tetragonal ZrNbN2 [P4/mmm], [110]–[001] shear strain: +3.38% / DFT (PBEsol) (remark: without LO-TO splitting) / highest phonon wavenumber at q = 0 (without LO–TO splitting) 533 cm-1
trigonal SrLaAu2P2 [P-3m1] / r2SCAN meta-GGA (remark: without LO-TO splitting) / highest phonon wavenumber at q = 0 (without LO–TO splitting) 243 cm-1